Simulation summary

Au₂RhZn₃Zr₃ (P-62m, No. 189) by DFT-r2SCAN => average interband ε₂ between 800 and 2500 nm 37